{"compound": "O on N's site with added H near the interface of Al2O3 on GaN(0001)", "system": "d = 6.2 Å into GaN, interface 2: N-polar GaN(0001̄)/Al₂O₃", "method": "HISS", "remark": "one site in one model; shallow levels aren't counted; the passivant doesn't stay bonded at the defect", "stable charge with the Fermi level at the VBM of GaN [e]": 2, "stable charge with the Fermi level at the CBM of GaN [e]": 0.00}
{"compound": "V_N–F pair near the Si₃N₄/GaN heterointerface on the polar faces", "system": "d = 3.9 Å into GaN, interface 1: Ga-polar GaN(0001)/Si₃N₄", "method": "TASK", "remark": "one site in one model; shallow levels aren't counted", "stable charge with the Fermi level at the VBM of GaN [e]": 2, "stable charge with the Fermi level at the CBM of GaN [e]": 0.00}